CdHgZnTe3 [P3m1]
functional: DFT-PBEsol
a-axis lattice constant: 4.483 Å
c-axis lattice parameter: 11.03 Å
density: 6.586 g/cm³
average nearest-neighbor distance: 2.718 Å